Calculated properties

Crystal; Symmetry; System; Theory; Remark; Result
CN₅NbTi₅; #156; neutral vacancy on the Ti sublattice (V_Ti) (site 5 of 5), 48 atoms per supercell; GAM; -; near-Fermi-level density of states (DOS, window half-width ≈ 0.4 eV) 0.369 states/eV per atom
Ru2Co; P-3m1; -; MACE-MPA-0 (machine-learned potential); -; formation enthalpy 0.2 eV/atom
zinc-blende MgTe; -; Au substitutional on Mg (Au_Mg), on 1 of 27 sublattice sites; r²SCAN+D3(BJ); -; "total spin moment per cell 1 μ_B; largest atomic spin magnetic moment 0.184 μ_B"
Ge2Sb4S3Te5; Cm; Se substituting for S (site 1 of 3), 1 in 9; r²SCAN+rVV10; -; "unit-cell parameter a 7.135 Å; b lattice parameter 4.121 Å; lattice parameter c 26.92 Å; ⟨d⟩ from the doped site to its 6 NNs 2.979 Å; per-atom volume change ΔV/V0 0.582 %"
Rh₃Sn; #221; -; rMS-RPBEl; -; near-Fermi-level density of states (DOS, window half-width ≈ 0.4 eV) 0.998 states/eV per atom
Al₃Dy; -; film with its surfaces parallel to the (111) planes, approximately 7 Å thick, with Sc on the outermost Dy sites; GGA-PBEsol; -; "near-Fermi-level density of states (DOS, window half-width ≈ 0.2 eV) 1.171 states/eV per atom; largest atomic spin magnetic moment 4.732 μ_B"
H₅KRb₄; #166; neutral vacancy on the H sublattice (V_H) (site 2 of 3), pure-element reservoirs, 40-atom supercell; GGA-PBEsol; -; E_form 0.9 eV
Hf₂N₂Ti; #12; (001) facet, t_film = 5.6 Å; PBEsol+DMFT; -; theoretical band-gap energy 0.0 eV
CdHgTe₈Zn₆; #8; neutral Cd self-interstitial (Cdᵢ), 32 atoms per supercell; optB88-vdW; -; "theoretical largest energy gap near the Fermi level 0.386 eV; theoretical electronic gap between occupied and empty levels 0.386 eV"
Ca6Pd5Ag; Cmmm; neutral Ca-on-Pd antisite (site 3 of 3), 36-atom cell, from the pure elements; GGA-PBEsol; -; E_form 1.7 eV
B₈Co₃Fe₅; #6; -; r²SCAN; -; "unit-cell parameter a 6.652 Å; b lattice parameter 2.949 Å; lattice parameter c 6.723 Å"
GeIr; #62; (110) facet, t_film = 7.5 Å; HSE03; doubtful: it includes the strain energy of another functional's geometry; γ_surf 1.9 J/m²
Bi₂STe₂; #2; Sn substitutional on Bi (Sn_Bi) (3-fold site), on 1 of 12 sublattice sites; GGA-PBEsol; -; "unit-cell parameter a 4.271 Å; b lattice parameter 6.232 Å; lattice parameter c 11.99 Å; ⟨d⟩ from the doped site to its 3 NNs 2.648 Å; per-atom volume change ΔV/V0 -0.922 %"
Al₂AsIn₂P₃; #42; neutral Al-on-In antisite defect (Al_In), pure-element reservoirs, 32-atom supercell; GGA-PBEsol; -; E_form -0.7 eV
GeHfNi; #216; neutral vacancy on the Ge sublattice (V_Ge), pure-element reservoirs, 24-atom supercell; HSE; doubtful: it includes the strain energy of another functional's geometry; E_form 4.9 eV
Ag₄Cu; #15; (001) facet, t_film = 4.6 Å; r²SCAN; -; theoretical band-gap energy 0.0 eV